Calculated properties

Within DFT-r2SCAN, substitutional Sn on the Sb site (Sn_Sb) in monoclinic Ga₃InN₂Sb₂ (C2, No. 5) (12.5% Sn) is found to have a density of states within about 0.4 eV of the Fermi level of 0.164 states/eV per atom.

Within optB88-vdW, rhombohedral Pt₃Se₄Te₂ (R3, No. 146) is found to have a density of states within about 0.4 eV of the Fermi level of 0.336 states/eV per atom.

Within DFT (LDA), a neutral In vacancy defect (Vac_In) (11-fold site) in tetragonal In₅MnCa (P4/mmm, No. 123) (28-atom cell) is found to have a density of states within about 0.4 eV of the Fermi level of 0.580 states/eV per atom, a spin polarisation near the Fermi level of 0.92 %, a net spin moment of the cell of 0.308 μB and a largest spin moment on one atom of 3.558 μB.

Os substituting for Ru in Ru2B3 (P63/mmc) (1 in 16) was studied in DFT-r2SCAN, where its density of states within about 0.4 eV of the Fermi level equals 0.192 states/eV per atom.